Computed values

compound & symmetry & case & method & bulk modulus [GPa] & measured \\
\hline
TiGe & Fm-3m & - & GGA-PBE & 110 & - \\
In2GaP3 & I-4m2 & - & PET-MAD-S 1.6 (machine-learned potential) & 69 & - \\
ScNbP2I2 & Pm & - & PET-OMAD-S+D3(BJ) (machine-learned potential) & 31 & - \\
CsCl-type AgZn & - & - & GGA-PBEsol & 114 & - \\
Fe2Co2PdNi & P4/mmm & - & MACE-MPA-0 (machine-learned potential) & 168 & - \\
MoGeSi & I4mm & - & PET-OMat-S (machine-learned potential) & 175 & - \\
HgZn3S2Te2 & P3m1 & - & PET-MAD-S 1.6 (machine-learned potential) & 54 & - \\
PbLa2ZrO6 & P2_1/c & - & SevenNet-0+D3(BJ) (machine-learned potential) & 83 & - \\
fluorite-type SnO2 & Fm-3m & on the lattice of ZrO2 & SevenNet-0 (machine-learned potential) & 192 & unstrained SnO2 (rutile, P42/mnm): bulk modulus 212.3 GPa \\
Sr2RuNbO6 & P4/mmm & - & SevenNet-l3i5 (machine-learned potential) & 165 & - \\
ScGaB2N4 & P-42m & - & GGA-PBEsol & 235 & - \\
CdHgSSe & P3m1 & - & GGA-PBEsol & 56 & - \\
SnHgSeTe & Pmm2 & - & PET-MAD-S 1.6 (machine-learned potential) & 26 & - \\
Al2Ni3P & R-3m & - & PET-OMat-S (machine-learned potential) & 160 & - \\
HfTa2Si6 & C222 & - & PET-OMAD-S (machine-learned potential) & 164 & - \\
BeZn2S2Se & P3m1 & - & GGA-PBE & 70 & - \\
Ru2CoNiAl4 & R-3m & - & SevenNet-0 (machine-learned potential) & 197 & - \\
ZnSiSb2 & R3m & - & GGA-PBE & 46 & - \\
Fe4Pd2PtNi & C2/m & - & MACE-MPA-0 (machine-learned potential) & 175 & - \\
Hg2SnF6 & P-31m & - & r²SCAN & 52 & - \\
Ni3GeSi2 & P21/m & - & PET-OMat-S (machine-learned potential) & 157 & - \\
Li2In & Cmcm & - & PET-OMat-S (machine-learned potential) & 28 & - \\
MgHgSe2 & P3m1 & - & LDA & 53 & - \\
Ni3Ag2Cu & P3m1 & - & PET-OMat-S (machine-learned potential) & 139 & - \\